Simulation summary

When Fe4Rh5Zn [P4/mmm] is calculated with LAK, the N(E) within ~0.2 eV of EF is 0.417 states/eV per atom, the spin polarization P close to the Fermi level is -64.21 % and the largest local spin magnetic moment μ_spin is 3.453 μB. We ran SOGGA on FePt2Zn [P4/mmm] (-1.2% biaxial strain in the (001) plane) and found that its N(E) within ~0.2 eV of EF is 0.479 states/eV per atom, its average vF is 5.788 10⁵ m/s, its spin polarization P close to the Fermi level is -35.36 %, its largest local spin magnetic moment μ_spin is 2.933 μB, its atomic orbital magnetic moment (most magnetic element) is 0.068 μB and its strain-induced change in total energy is 3.439 meV/atom. When PdZnIn4 [P4/mmm] is calculated with r²SCAN, the N(E) within ~0.2 eV of EF is 0.341 states/eV per atom. We ran v2-sregTM on NiCuSn [Imma] (at 4.5 GPa) and found that its N(E) within ~0.2 eV of EF is 0.541 states/eV per atom. When Ni3Co intermetallic [P63/mmc, No. 194] is calculated with PBEsol, the N(E) within ~0.2 eV of EF is 1.534 states/eV per atom, the spin polarization P close to the Fermi level is -79.31 %, the largest local spin magnetic moment μ_spin is 1.723 μB, the MAE (positive for easy axis) is 0.064 meV/atom, the MAE density (easy axis if positive) is 0.979 MJ/m³ and the atomic orbital magnetic moment (most magnetic element) is 0.082 μB. In the lab, Ni3Co (Fm-3m) shows an ordered moment of 1.9 μB (for Co, neutron diffraction). When Au4Ga3Bi3 intermetallic [P3m1, No. 156] (ε_biax = +1% in the (0001) plane) is calculated with PBEsol, the N(E) within ~0.2 eV of EF is 0.384 states/eV per atom, the strain-induced change in total energy is 1.486 meV/atom and the average in-plane normal stress (+ tensile, − compressive) is 0.920 GPa. When CrNb9 [P4/mmm] is calculated with r²SCAN, the N(E) within ~0.2 eV of EF is 1.391 states/eV per atom. We ran WC on the silver silicide Ag8Si [I4/mmm, No. 139] (remark: doubtful: the k-mesh, or the interpolation on it, may be too coarse) and found that its N(E) within ~0.2 eV of EF is 0.257 states/eV per atom. We ran HSE06 on ScPtCu2 intermetallic [P4/mmm, No. 123] and found that its N(E) within ~0.2 eV of EF is 0.458 states/eV per atom and its average vF is 6.051 10⁵ m/s. When Fe5Ir intermetallic [Cmmm, No. 65] (external pressure of 7.5 GPa) is calculated with r²SCAN-L, the N(E) within ~0.2 eV of EF is 0.746 states/eV per atom, the spin polarization P close to the Fermi level is 25.78 % and the largest local spin magnetic moment μ_spin is 2.579 μB. When MoReS3Se [P3m1, No. 156] (external pressure of 2 GPa) is calculated with r²SCAN (remark: doubtful: the average over energy may be far from the value at the Fermi level itself, and can even change the other way), the N(E) within ~0.2 eV of EF is 0.403 states/eV per atom. When 1T-HfTe2 [P-3m1] (+0.75% shear strain between [1-100] and [11-20]) is calculated with r²SCAN+D3(BJ), the N(E) within ~0.2 eV of EF is 0.162 states/eV per atom, the average vF is 3.666 10⁵ m/s, the strain-induced change in total energy is 0.180 meV/atom and the shear component of the stress tensor is 0.252 GPa. We ran optPBE-vdW on Zr5Ni4Al intermetallic [P4/m, No. 83] ([110] axis strained uniaxially by -1.6%) and found that its N(E) within ~0.2 eV of EF is 0.722 states/eV per atom. We ran AM05 on the cesium gold rhodium chloride Cs2AuRhCl6 [Fm-3m, No. 225] and found that its N(E) within ~0.2 eV of EF is 0.915 states/eV per atom. We ran r²SCAN on MnPdNi intermetallic [C2/m, No. 12] and found that its N(E) within ~0.2 eV of EF is 0.507 states/eV per atom, its spin polarization P close to the Fermi level is -43.25 % and its largest local spin magnetic moment μ_spin is 3.918 μB. When Sc3CoIn2 intermetallic [P4/mmm, No. 123] is calculated with r²SCAN, the N(E) within ~0.2 eV of EF is 0.366 states/eV per atom, the spin polarization P close to the Fermi level is -13.33 % and the largest local spin magnetic moment μ_spin is 1.423 μB. When the scandium palladium boride Sc2Pd6B [Fm-3m, No. 225] is calculated with r²SCAN-L, the N(E) within ~0.2 eV of EF is 0.708 states/eV per atom. When Ga2Sb2Se3Te3 [P2/m, No. 10] is calculated with optB88-vdW, the N(E) within ~0.2 eV of EF is 0.424 states/eV per atom. We ran PBEsol on the magnesium scandium oxide Mg2ScO4 [I4/mmm, No. 139] and found that its N(E) within ~0.2 eV of EF is 0.759 states/eV per atom. We ran LDA on SiSe2 [P63/mmc, No. 194] (remark: doubtful) and found that its N(E) within ~0.2 eV of EF is 0.438 states/eV per atom. We ran HSE06 on Co2Cu3Fe3 [Pm] and found that its N(E) within ~0.2 eV of EF is 0.331 states/eV per atom, its spin polarization P close to the Fermi level is -41.60 % and its largest local spin magnetic moment μ_spin is 3.220 μB. When the barium copper titanium hydride BaCuTiH6 [F-43m, No. 216] is calculated with AM05, the N(E) within ~0.2 eV of EF is 0.858 states/eV per atom, the spin polarization P close to the Fermi level is 86.84 % and the largest local spin magnetic moment μ_spin is 0.845 μB. We ran PBEsol on Ta3Cr5 [Cmmm] (+1.5% uniaxial strain along [010]) and found that its N(E) within ~0.2 eV of EF is 0.692 states/eV per atom, its strain-induced change in total energy is 1.879 meV/atom and its axial stress under uniaxial loading (tensile positive) is 3.150 GPa. We ran r²SCAN on Fe2Mn3Pt2Ni [Pmm2] (-1.5% biaxial strain in the (001) plane) and found that its N(E) within ~0.2 eV of EF is 0.884 states/eV per atom, its spin polarization P close to the Fermi level is -21.31 % and its largest local spin magnetic moment μ_spin is 3.422 μB.